Computed values

With r2SCAN shifted to the HSE06 gap, we obtain for LiCaMoO4Cl (P2_1/m, no. 11) an index of refraction for b-polarized light (589 nm) of 1.78, a refractive index n for 589 nm light polarised at 26° to the c axis of 1.79 and a n(589 nm) at 28° from the a axis of 1.80.
Calculations on Ca7TaSi2N9 (P2_1/m, no. 11) with r2SCAN shifted to the HSE06 gap yield a refractive index n for 589 nm light polarised at 20° to the c axis of 2.28, a n(589 nm) at 18° from the a axis of 2.33 and an index of refraction for b-polarized light (589 nm) of 2.36.
With r2SCAN shifted to the HSE06 gap, we obtain for SrCaLaBiO6 (P-4n2, no. 118) a refractive index at 589 nm (E ⊥ c) of 2.02 and a refractive index at 589 nm for light polarized along c of 2.08.
Calculations on TlMoF4 (C2/c) with r2SCAN+U shifted to the HSE06 gap yield a n(589 nm) at 36° from the a axis of 1.80, an index of refraction for b-polarized light (589 nm) of 1.82 and a refractive index n for 589 nm light polarised at 18° to the c axis of 1.85.
With r2SCAN+rVV10 shifted to the HSE06 gap, we obtain for C13H10FNO (P2_1, no. 4) a refractive index n for 589 nm light polarised at 39° to the c axis of 1.72, a n(589 nm) at 31° from the a axis of 1.98 and an index of refraction for b-polarized light (589 nm) of 1.99.
With r2SCAN shifted to the HSE06 gap, we obtain for Cs2PdC2 (P-3m1) a refractive index at 589 nm (E ⊥ c) of 2.12 and a refractive index at 589 nm for light polarized along c of 3.14.
Calculations on MgNb4VO12 (P1, no. 1) with r2SCAN+U shifted to the HSE06 gap yield a n(589 nm) at 37° from the a axis of 2.10, a refractive index n for 589 nm light polarised at 35° to the c axis of 2.26 and a refractive index n at 17° from [010] (λ = 589 nm) of 2.68.
With r2SCAN+U shifted to the HSE06 gap, we obtain for SnV3O8 (Cm, no. 8) a refractive index n for 589 nm light polarised at 7° to the c axis of 2.15, an index of refraction for b-polarized light (589 nm) of 2.22 and an index of refraction at 589 nm approximately perpendicular to the bc-plane of 2.80.
Calculations on CsCu2Br3 (Cmcm, no. 63) with r2SCAN+rVV10 shifted to the HSE06 gap yield a RI at 589 nm (along a) of 1.95, an index of refraction for b-polarized light (589 nm) of 1.96 and a refractive index at 589 nm for light polarized along c of 1.96.
Calculations on Fr2GeF6 (P-3m1) with r2SCAN shifted to the HSE06 gap yield a refractive index at 589 nm (E ⊥ c) of 1.53 and a refractive index at 589 nm for light polarized along c of 1.52.
Calculations on Li6Gd2UN6 (P-31m, no. 162) with r2SCAN shifted to the HSE06 gap yield a refractive index at 589 nm (E ⊥ c) of 2.74 and a refractive index at 589 nm for light polarized along c of 2.45.
With r2SCAN shifted to the HSE06 gap, we obtain for Hg2PdPuO6 (C2/m) an index of refraction at 589 nm approximately perpendicular to the bc-plane of 3.02, a refractive index n for 589 nm light polarised at 23° to the c axis of 3.49 and a refractive index n at 22° from [010] (λ = 589 nm) of 3.58.
With r2SCAN+rVV10 shifted to the HSE06 gap, we obtain for GdTmAg2Te4 (Cmm2) a RI at 589 nm (along a) of 3.88, an index of refraction for b-polarized light (589 nm) of 3.89 and a refractive index at 589 nm for light polarized along c of 3.79.
With r2SCAN+rVV10 shifted to the HSE06 gap, we obtain for CuAlI2Cl2 (C2, no. 5) a n(589 nm) at 5° from the a axis of 1.92, an index of refraction for b-polarized light (589 nm) of 1.92 and a refractive index at 589 nm approximately along c* of 1.97.
With r2SCAN shifted to the HSE06 gap, we obtain for Ca3Th2ZrN6 (C2/m, no. 12) a refractive index n for 589 nm light polarised at 35° to the c axis of 2.75, an index of refraction for b-polarized light (589 nm) of 3.06 and a n(589 nm) at 48° from the a axis of 3.24.
Calculations on Ca2InCl5 (Cmcm, no. 63) with r2SCAN+rVV10 shifted to the HSE06 gap yield a RI at 589 nm (along a) of 1.87, an index of refraction for b-polarized light (589 nm) of 1.85 and a refractive index at 589 nm for light polarized along c of 1.84.
With r2SCAN+rVV10 shifted to the HSE06 gap, we obtain for CsTlVS3 (P-1) a n(589 nm) at 5° from the a axis of 2.31, a refractive index n at 41° from [010] (λ = 589 nm) of 2.43 and a refractive index n for 589 nm light polarised at 26° to the c axis of 2.96.
Calculations on MgInVO4 (P4_122, no. 91) with r2SCAN+U shifted to the HSE06 gap yield a refractive index at 589 nm (E ⊥ c) of 2.08 and a refractive index at 589 nm for light polarized along c of 2.01.
With r2SCAN shifted to the HSE06 gap, we obtain for Ag4Mo5O17 (P-1, no. 2) a refractive index n for 589 nm light polarised at 44° to the c axis of 2.41, a refractive index n for 589 nm light polarised at 47° to the c axis of 2.43 and a refractive index n at 27° from [010] (λ = 589 nm) of 2.54.
Calculations on Sr5Br8Cl2 (P4/n, no. 85) with r2SCAN+rVV10 shifted to the HSE06 gap yield a refractive index at 589 nm (E ⊥ c) of 1.86 and a refractive index at 589 nm for light polarized along c of 1.85.
Calculations on Tl2BaNbBr8 (P2/m, no. 10) with r2SCAN+rVV10 shifted to the HSE06 gap yield a n(589 nm) at 28° from the a axis of 2.07, an index of refraction for b-polarized light (589 nm) of 2.19 and a refractive index n for 589 nm light polarised at 50° to the c axis of 2.51.
Calculations on LiYbAlCl6 (P-31c, no. 163) with r2SCAN shifted to the HSE06 gap with spin–orbit coupling yield a refractive index at 589 nm (E ⊥ c) of 1.83 and a refractive index at 589 nm for light polarized along c of 1.84.
With r2SCAN+rVV10 shifted to the HSE06 gap, we obtain for C16H18BrNO2 (P2_1, no. 4) a refractive index n for 589 nm light polarised at 32° to the c axis of 1.64, an index of refraction for b-polarized light (589 nm) of 1.79 and a n(589 nm) at 42° from the a axis of 1.89.
Calculations on Ba11Cd6Sb12 (C2/m, no. 12) with r2SCAN+rVV10 shifted to the HSE06 gap yield a RI (589 nm, ⊥ bc plane) of 4.05, an index of refraction for b-polarized light (589 nm) of 4.22 and a refractive index at 589 nm for light polarized along c of 4.15.
Calculations on TlPb4Sb3O13 (R3m, no. 160) with r2SCAN shifted to the HSE06 gap yield a refractive index at 589 nm (E ⊥ c) of 2.33 and a refractive index at 589 nm for light polarized along c of 2.32.
With r2SCAN+rVV10 shifted to the HSE06 gap, we obtain for SiTeS (P2_1/c, no. 14) an index of refraction at 589 nm approximately perpendicular to the bc-plane of 2.48, an index of refraction for b-polarized light (589 nm) of 2.65 and a refractive index n for 589 nm light polarised at 10° to the c axis of 2.84.
Calculations on Na2GaVF8 (Cmmm, no. 65) with r2SCAN+U shifted to the HSE06 gap yield a RI at 589 nm (along a) of 1.47, an index of refraction for b-polarized light (589 nm) of 1.40 and a refractive index at 589 nm for light polarized along c of 1.45.
Calculations on NaFeI4 (I-4, no. 82) with r2SCAN+U+rVV10 shifted to the HSE06 gap yield a refractive index at 589 nm (E ⊥ c) of 2.31 and a refractive index at 589 nm for light polarized along c of 2.26.
With r2SCAN+rVV10 shifted to the HSE06 gap, we obtain for C20H28Br2N8 (P-1, no. 2) a n(589 nm) at 41° from the a axis of 1.60, a refractive index n at 25° from [010] (λ = 589 nm) of 1.81 and a n(589 nm) at 49° from the a axis of 2.00.
Calculations on PbInS2Br (P2_1/m, no. 11) with r2SCAN+rVV10 shifted to the HSE06 gap yield a n(589 nm) at 24° from the a axis of 2.54, a refractive index n for 589 nm light polarised at 17° to the c axis of 2.65 and an index of refraction for b-polarized light (589 nm) of 2.81.
Calculations on La5Ta2O12 (C2/m) with r2SCAN shifted to the HSE06 gap yield an index of refraction for b-polarized light (589 nm) of 1.78, a refractive index at 589 nm for light polarized along c of 1.98 and a RI (589 nm, ⊥ bc plane) of 2.14.
With r2SCAN shifted to the HSE06 gap, we obtain for ZrSnO4 (C2/c, no. 15) an index of refraction for b-polarized light (589 nm) of 2.08, a refractive index n for 589 nm light polarised at 29° to the c axis of 2.11 and a n(589 nm) at 13° from the a axis of 2.17.